[ωB97M-V//ωB97X-D3(BJ)] gas-phase reaction of CpMo(CO)2(allyl) with GeH4 to give CpMo(CO)2H and GeH3CH2CHCH2 (remark: not checked against measurements): reaction enthalpy ΔHr (298 K) = 156.5 kJ/mol, ΔG_rxn (100 °C, 1 bar) = 131.7 kJ/mol, ΔG_rxn (200 °C, 1 bar) = 125.2 kJ/mol, ΔG_rxn (300 °C, 1 bar) = 118.6 kJ/mol, ΔG_rxn (400 °C, 1 bar) = 112.0 kJ/mol
[PW6B95-D3(BJ)//ωB97X-D3(BJ)] reaction of WO(CH3O)3Cl with CH3OH to form WO(CH3O)4 and HCl in the gas phase (remark: the same calculation in ωB97M-V missed its lab check on transition metals' reaction enthalpies): reaction enthalpy ΔHr (298 K) = 25.0 kJ/mol
[r2SCAN-D4//ωB97X-D3(BJ)] gas-phase ligand-exchange reaction TiHF3 + AlH3 → TiH2F2 + AlH2F (remark: not checked against measurements): reaction enthalpy ΔHr (298 K) = 39.5 kJ/mol
[PBE0-D3(BJ)//ωB97X-D3(BJ)] gas-phase ligand-exchange reaction ScBr3 + Ga(CH3)3 → Sc(CH3)Br2 + Ga(CH3)2Br (remark: not checked against measurements): reaction enthalpy ΔHr (298 K) = 55.3 kJ/mol
[CCSD(T)//ωB97X-D3(BJ)] reaction of BBr2NH2 with NH3 to form BBr(NH2)2 and HBr in the gas phase: reaction enthalpy ΔHr (298 K) = -23.8 kJ/mol
[r2SCAN-D4//ωB97X-D3(BJ)] the gas-phase oxidative addition Mo(CH2CHCHCH2)2 + CH4 → MoH(CH2CHCHCH2)2(CH3) (remark: the same calculation in ωB97M-V missed its lab check on transition metals' reaction enthalpies): reaction enthalpy ΔHr (298 K) = -23.7 kJ/mol
[PBE0-D3(BJ)//ωB97X-D3(BJ)] the gas-phase reaction HfCp2Cl2 + cyclo[OSiH2OSiH2OSiH2] → Hf(OSiH2OSiH2OSiH2(cyclo[CHCHCHCHCH]))CpCl2, second reactant: a molecular model of a siloxane ring of three Si; surface modeled: silica (remark: not checked against measurements): reaction enthalpy ΔHr (298 K) = 29.2 kJ/mol
[r2SCAN-D4//ωB97X-D3(BJ)] oxygen-transfer redox reaction RhCl(PF3)2(g) + N2O(g) → RhOCl(PF3)2(g) + N2(g) (remark: the same calculation in ωB97M-V missed its lab check on transition metals' reaction enthalpies; a species has a lower, rearranged form): reaction enthalpy ΔHr (298 K) = -50.1 kJ/mol
[ωB97M-V//ωB97X-D3(BJ)] gas-phase ligand-exchange reaction Hf(CH3O)4 + SiH2Cl2 → Hf(CH3O)3Cl + SiH2ClOCH3 (remark: not checked against measurements): reaction enthalpy ΔHr (298 K) = -52.5 kJ/mol, ΔG_rxn (100 °C, 1 bar) = -56.9 kJ/mol, ΔG_rxn (200 °C, 1 bar) = -58.8 kJ/mol, ΔG_rxn (300 °C, 1 bar) = -60.7 kJ/mol, ΔG_rxn (400 °C, 1 bar) = -62.8 kJ/mol
[ωB97M-V//ωB97X-D3(BJ)] formation of GeH2BrSiBr3 from SiBr4 and GeH2 via gas-phase insertion: reaction enthalpy ΔHr (298 K) = -165.8 kJ/mol, ΔG_rxn (100 °C, 1 bar) = -112.5 kJ/mol, ΔG_rxn (200 °C, 1 bar) = -97.3 kJ/mol, ΔG_rxn (300 °C, 1 bar) = -82.1 kJ/mol, ΔG_rxn (400 °C, 1 bar) = -66.9 kJ/mol
[PW6B95-D3(BJ)//ωB97X-D3(BJ)] gas-phase oxidative addition Ru(acac)2(CO) + SiH2Cl2 → RuH(SiHCl2)(acac)2(CO), acac: acetylacetonate (remark: the same calculation in ωB97M-V missed its lab check on transition metals' reaction enthalpies; the bond is only partly broken in the product): reaction enthalpy ΔHr (298 K) = -80.1 kJ/mol
[PBE0-D3(BJ)//ωB97X-D3(BJ)] gas-phase reaction of CuCl with GeH4 giving the oxidative-addition product CuH(GeH3)Cl (remark: the same calculation in ωB97M-V missed its lab check on transition metals' reaction enthalpies; a species has a lower, rearranged form; a species is a high-lying triplet, not what would really form): reaction enthalpy ΔHr (298 K) = 156.1 kJ/mol
[PW6B95-D3(BJ)//ωB97X-D3(BJ)] gas-phase ligand-exchange reaction SnCl4 + SiH(CH3)3 → SnHCl3 + SiCl(CH3)3 (remark: not checked against measurements): reaction enthalpy ΔHr (298 K) = -44.1 kJ/mol
[PW6B95-D3(BJ)//ωB97X-D3(BJ)] gas-phase protolysis Ti(N(CH3)2)3Cp + HCl → Ti(N(CH3)2)3Cl + CpH (remark: the same calculation in ωB97M-V missed its lab check on transition metals' reaction enthalpies): reaction enthalpy ΔHr (298 K) = -45.0 kJ/mol
[PBE0-D3(BJ)//ωB97X-D3(BJ)] gas-phase ligand-exchange reaction ZrHCl3 + SiH4 → ZrH2Cl2 + SiH3Cl (remark: not checked against measurements): reaction enthalpy ΔHr (298 K) = 126.5 kJ/mol
[ωB97M-V//ωB97X-D3(BJ)] Ta(N(CH3)2)5(g) + N2H4(g) → Ta(N(CH3)2)4(NH2NH)(g) + HN(CH3)2(g) (remark: this method missed its lab check on transition metals' reaction enthalpies): reaction enthalpy ΔHr (298 K) = -20.2 kJ/mol, ΔG_rxn (100 °C, 1 bar) = -24.6 kJ/mol, ΔG_rxn (200 °C, 1 bar) = -25.5 kJ/mol, ΔG_rxn (300 °C, 1 bar) = -26.5 kJ/mol, ΔG_rxn (400 °C, 1 bar) = -27.4 kJ/mol
[ωB97M-V//ωB97X-D3(BJ)] reaction of Pt(CH3O)2F4 with CH3OH to form Pt(CH3O)3F3 and HF in the gas phase (remark: this method missed its lab check on transition metals' reaction enthalpies; strong spin-orbit coupling is left out): reaction enthalpy ΔHr (298 K) = -23.9 kJ/mol, ΔG_rxn (100 °C, 1 bar) = -16.5 kJ/mol, ΔG_rxn (200 °C, 1 bar) = -14.3 kJ/mol, ΔG_rxn (300 °C, 1 bar) = -12.2 kJ/mol, ΔG_rxn (400 °C, 1 bar) = -10.2 kJ/mol
[r2SCAN-D4//ωB97X-D3(BJ)] gas-phase protolysis Pt(CH3)2CpCl + HCl → Pt(CH3)CpCl2 + CH4 (remark: the same calculation in ωB97M-V missed its lab check on transition metals' reaction enthalpies): reaction enthalpy ΔHr (298 K) = -51.9 kJ/mol
[PW6B95-D3(BJ)//ωB97X-D3(BJ)] gas-phase abstraction Sc(acac)3 + CH3 → Sc(CH3C(O)CHC(CH2)O)(acac)2 + CH4, acac: acetylacetonate (remark: the same calculation in ωB97M-V missed its lab check on transition metals' reaction enthalpies): reaction enthalpy ΔHr (298 K) = -53.3 kJ/mol
[PW6B95-D3(BJ)//ωB97X-D3(BJ)] the gas-phase abstraction Hf(N(CH3)2)3Cp + OH → Hf(CH3NCH2)(N(CH3)2)2Cp + H2O (remark: the same calculation in ωB97M-V missed its lab check on transition metals' reaction enthalpies): reaction enthalpy ΔHr (298 K) = -127.7 kJ/mol
[PBE0-D3(BJ)//ωB97X-D3(BJ)] the gas-phase protolysis InH2(CH3) + H2 → InH3 + CH4: reaction enthalpy ΔHr (298 K) = -38.7 kJ/mol
[r2SCAN-D4//ωB97X-D3(BJ)] gas-phase ligand exchange Cu(P(CH3)3)Cp + AlCl3 → Cu(P(CH3)3)Cl + AlCpCl2 (remark: not checked against measurements): reaction enthalpy ΔHr (298 K) = 9.3 kJ/mol
[r2SCAN-D4//ωB97X-D3(BJ)] the gas-phase protolysis TaBr3I2 + HI → TaBr2I3 + HBr (remark: the same calculation in ωB97M-V missed its lab check on transition metals' reaction enthalpies): reaction enthalpy ΔHr (298 K) = 12.7 kJ/mol
[ωB97M-V//ωB97X-D3(BJ)] formation of Ta(SiHCl2)Cl4 from TaCl5 and SiHCl via gas-phase insertion (remark: this method missed its lab check on transition metals' reaction enthalpies; an atom bridges the metal and another atom in the product): reaction enthalpy ΔHr (298 K) = -162.6 kJ/mol, ΔG_rxn (100 °C, 1 bar) = -101.8 kJ/mol, ΔG_rxn (200 °C, 1 bar) = -85.1 kJ/mol, ΔG_rxn (300 °C, 1 bar) = -68.6 kJ/mol, ΔG_rxn (400 °C, 1 bar) = -52.1 kJ/mol
[PW6B95-D3(BJ)//ωB97X-D3(BJ)] gas-phase ligand-exchange reaction GaF3 + SiH(CH3)3 → GaHF2 + SiF(CH3)3 (remark: not checked against measurements): reaction enthalpy ΔHr (298 K) = -102.1 kJ/mol
[PBE0-D3(BJ)//ωB97X-D3(BJ)] the gas-phase protolysis MoH2(EtCp)2 + CH3OH → MoH(CH3O)(EtCp)2 + H2 (remark: the same calculation in ωB97M-V missed its lab check on transition metals' reaction enthalpies): reaction enthalpy ΔHr (298 K) = 15.8 kJ/mol
[PBE0-D3(BJ)//ωB97X-D3(BJ)] the gas-phase silylation NiCl2 + SiH2Cl2 → Ni(SiHCl2)Cl + HCl (remark: not checked against measurements; an atom bridges the metal and another atom in the product): reaction enthalpy ΔHr (298 K) = 96.7 kJ/mol
[PW6B95-D3(BJ)//ωB97X-D3(BJ)] reaction of SiF(NH2)3 with NH3 to form Si(NH2)4 and HF in the gas phase: reaction enthalpy ΔHr (298 K) = 95.3 kJ/mol
[ωB97M-V//ωB97X-D3(BJ)] the gas-phase reaction MoCp2 + cyclo[NHSiH2NHSiH2] → MoH(cyclo[NSiH2NHSiH2])Cp2, second reactant: a molecular model of a silazane ring of two Si; surface modeled: silicon nitride (remark: not checked against measurements; a structure keeps a stray imaginary mode): reaction enthalpy ΔHr (298 K) = -79.0 kJ/mol, ΔG_rxn (100 °C, 1 bar) = -9.0 kJ/mol, ΔG_rxn (200 °C, 1 bar) = 10.4 kJ/mol, ΔG_rxn (300 °C, 1 bar) = 29.7 kJ/mol, ΔG_rxn (400 °C, 1 bar) = 48.9 kJ/mol
[r2SCAN-D4//ωB97X-D3(BJ)] the gas-phase silylation Ta((CH3)3CN)(N(CH3)2)3 + SiH2Cl2 → Ta((CH3)3CN)(N(CH3)2)2(SiHCl2) + HN(CH3)2 (remark: not checked against measurements): reaction enthalpy ΔHr (298 K) = 57.0 kJ/mol
[r2SCAN-D4//ωB97X-D3(BJ)] the gas-phase addition RuO4 + H2S → RuO3(OH)(SH) (remark: not checked against measurements; a species has a lower, rearranged form; a ground state's spin is unsure): reaction enthalpy ΔHr (298 K) = 48.4 kJ/mol
[PW6B95-D3(BJ)//ωB97X-D3(BJ)] gas-phase ligand-exchange reaction VOCl3 + SiH(CH3)3 → VH(O)Cl2 + SiCl(CH3)3 (remark: not checked against measurements): reaction enthalpy ΔHr (298 K) = 20.4 kJ/mol